DFT results

At the DFT (r2SCAN) level, Al-site Ga (Ga_{Al}) in MnAlF₅ (Cmcm, No. 63) (1 in 6) shows a total magnetic moment per cell of 30 μ_B and a maximum site-projected spin moment of 4.368 μ_B. According to vdW-DF2, Ge-site Rh (Rh_{Ge}) in cristobalite-like GeSe₂ (I4̄2d, No. 122) (1 in 10) (remark: doubtful: the moment doesn't fit the electron count, so bands are partly filled on this k-mesh) has a total magnetic moment per cell of 0.872 μ_B and a maximum site-projected spin moment of 0.386 μ_B. According to r2SCAN+D3(BJ), S-site As (As_{S}) (site 1 of 2) in ZrS₂ (P6₃mc, No. 186) (1 in 16) (remark: doubtful: the moment doesn't fit the electron count, so bands are partly filled on this k-mesh) has a total magnetic moment per cell of 0.556 μ_B and a maximum site-projected spin moment of 0.198 μ_B. According to hybrid DFT (HSE06), a neutral Ni-on-Se antisite defect (Ni_{Se}) (next to 4 Co) in Co₅NiSe₈ (I4̄m2, No. 119) (28-atom cell) (remark: doubtful) has a total magnetic moment per cell of 2 μ_B and a maximum site-projected spin moment of 2.336 μ_B. According to r2SCAN+D4, a neutral Fr monovacancy (V_{Fr}) (next to 1 Au and 5 Cl) in Fr₄AuCl₃ (Cmmm, No. 65) (32-atom cell) has a total magnetic moment per cell of 1 μ_B and a maximum site-projected spin moment of 0.270 μ_B. According to DFT (r2SCAN), Na substituting for Ni in Ni2SiO4 (Fd-3m) (1 in 16) (remark: doubtful: the moment doesn't fit the electron count, so bands are partly filled on this k-mesh) has a total magnetic moment per cell of 29.1 μ_B and a maximum site-projected spin moment of 1.662 μ_B. At the DD-RSH-CAM level, P-site Ge (Ge_{P}) in Rb₄CdP₂ (R3̄m, No. 166) (1 in 8) shows a total magnetic moment per cell of 1 μ_B and a maximum site-projected spin moment of 0.272 μ_B. According to DFT (PBEsol), W-site Zn (Zn_{W}) in 2H-WTe₂ (1 in 8) (remark: doubtful: the moment doesn't fit the electron count, so bands are partly filled on this k-mesh) has a total magnetic moment per cell of 1.781 μ_B and a maximum site-projected spin moment of 0.558 μ_B. According to DFT (r2SCAN), a neutral Fr vacancy in FrRb2Br3 (P-3m1) (24-atom cell) has a total magnetic moment per cell of 1 μ_B and a maximum site-projected spin moment of 0.119 μ_B. According to DFT (r2SCAN), a neutral vanadium monovacancy (v_{V}) (4-fold site) in ZnV₂O₄ (R3m, No. 160) (28-atom cell) has a total magnetic moment per cell of 11 μ_B and a maximum site-projected spin moment of 1.452 μ_B. According to vdW-DF-cx, Ta-site vanadium in TaO₂ (I4₁/a, No. 88) (1 in 8) (remark: doubtful: the moment doesn't fit the electron count, so bands are partly filled on this k-mesh) has a total magnetic moment per cell of 3.006 μ_B and a maximum site-projected spin moment of 2.303 μ_B. At the r2SCAN+D3(BJ) level, Sc substituting for Zr in ZrNb3O6 (R-3) (1 in 4) shows a total magnetic moment per cell of 1 μ_B and a maximum site-projected spin moment of 0.129 μ_B. According to DFT (LDA), Mg-site Ag (Ag_{Mg}) (site 1 of 3) in Mg₃SeTe₂ (Cc, No. 9) (1 in 18) (remark: doubtful: the moment doesn't fit the electron count, so bands are partly filled on this k-mesh) has a total magnetic moment per cell of 0.895 μ_B and a maximum site-projected spin moment of 0.246 μ_B. According to hybrid DFT (HSE06), Cu-site Cd (Cd_{Cu}) in Cs₅CuO₂Te (P4/mmm, No. 123) (1 in 4) (remark: doubtful) has a total magnetic moment per cell of 1 μ_B. At the HISS level, Nb-site Sb (Sb_{Nb}) (site 2 of 2) in Nb₃MnSe₆ (P6₃22, No. 182) (1 in 12) shows a total magnetic moment per cell of 18.02 μ_B and a maximum site-projected spin moment of 4.451 μ_B. At the DFT (r2SCAN) level, O-site F (F_{O}) (site 4 of 4) in CaCuW₂O₈ (P1̄, No. 2) (1 in 32) shows a total magnetic moment per cell of 3 μ_B and a maximum site-projected spin moment of 0.558 μ_B. At the AM05 level, As substituting for Si (site 1 of 3) in SiO2 (C2/m) (1 in 12) shows a total magnetic moment per cell of 1 μ_B and a maximum site-projected spin moment of 0.327 μ_B. At the hybrid DFT (HSE06) level, a neutral Ba monovacancy (V_{Ba}) in Ba₂CuO₂F (R3̄m, No. 166) (42-atom cell) shows a total magnetic moment per cell of 2 μ_B. At the DFT (LDA) level, a neutral F monovacancy (V_{F}) in HCuOF (P2₁/c, No. 14) (32-atom cell) (remark: doubtful: the run may have ended in a false, metastable or unconverged electronic or spin state) shows a total magnetic moment per cell of 0.000 μ_B and a maximum site-projected spin moment of 0.000 μ_B. At the optPBE-vdW level, a neutral O monovacancy (V_{O}) (site 1 of 3) in BaMnO₃ (R3m, No. 160) (30-atom cell) shows a total magnetic moment per cell of 6.001 μ_B and a maximum site-projected spin moment of 3.137 μ_B. According to DFT (r2SCAN), Hg substituting for Ga in Ga2S2Se (I41md) (1 in 12) (remark: doubtful: the moment doesn't fit the electron count, so bands are partly filled on this k-mesh) has a total magnetic moment per cell of 0.869 μ_B and a maximum site-projected spin moment of 0.227 μ_B. According to DFT (LDA), C substituting for P (site 2 of 2) in InGa2PAs2 (P3m1) (1 in 8) (remark: doubtful) has a total magnetic moment per cell of 0.001 μ_B and a maximum site-projected spin moment of 0.000 μ_B. At the vdW-DF2 level, Mo-site Na (Na_{Mo}) in 2H-MoS₂ (1 in 18) (remark: doubtful: the moment doesn't fit the electron count, so bands are partly filled on this k-mesh) shows a total magnetic moment per cell of 1.112 μ_B and a maximum site-projected spin moment of 0.136 μ_B. According to AM05, Ti substituting for Sc in ScCo (Pm-3m) (1 in 16) (remark: doubtful: the moment doesn't fit the electron count, so bands are partly filled on this k-mesh) has a total magnetic moment per cell of 1.96 μ_B and a maximum site-projected spin moment of 0.215 μ_B.